Simulation summary

orthorhombic Be5Sb2Te4 (150) (C2221) by r2SCAN+rVV10 -> surface energy 0.54 J/m²
CsCdAl2As3 (Ama2), (102) surface by r2SCAN meta-GGA -> surface energy 0.43 J/m²
IrAsTe (P213), (210) surface by r2SCAN+rVV10 (remark: may be polar) -> surface energy 1.72 J/m²
monoclinic FeCoGe2 (001) (P21) by r2SCAN meta-GGA -> surface energy 1.24 J/m²
RbLa2Te3 (P63/mmc), (10-11) surface by r2SCAN+rVV10 -> surface energy 0.60 J/m²
GeSi3 (R-3m), (0001) surface by r2SCAN meta-GGA -> surface energy 1.54 J/m²
monoclinic Cu2ZnSiSe2S2 (101) (C2) by r2SCAN meta-GGA -> surface energy 0.50 J/m²
Zn26SnTe27 (Cm), (310) surface by r2SCAN+rVV10 -> surface energy 0.39 J/m²
orthorhombic TlCoRhO4 (010) (Pmmn) by r2SCAN meta-GGA -> surface energy 0.16 J/m²
NH4Mo5S10·2NH3 (Pm), (010) surface by rev-vdW-DF2 -> surface energy 0.23 J/m²
monoclinic TlBiS2 (40-1) (C2/m) by r2SCAN meta-GGA -> surface energy 0.16 J/m²
triclinic CaLa3Hf2Ru2O12 (100) (P1) by r2SCAN meta-GGA -> surface energy 1.39 J/m²
trigonal HgCd5Te6 (11-20) (P31m) by r2SCAN+rVV10 -> surface energy 0.31 J/m²
tetragonal Mg4Zn2As2Te3 (100) (I-4m2) by r2SCAN+rVV10 -> surface energy 0.56 J/m²
cubic YPd2 (311) (Fd-3m) by r2SCAN meta-GGA -> surface energy 1.42 J/m²
monoclinic MgCdIn2I6 (101) (P21/m) by r2SCAN+rVV10 -> surface energy 0.21 J/m²